DFT results

Formula  Symmetry  Functional  Remark  Energy of formation [eV per atom]
ordered TiGa0.5Al0.5  Pmmm  RPBE  doubtful: it includes the strain energy of another functional's geometry  -0.42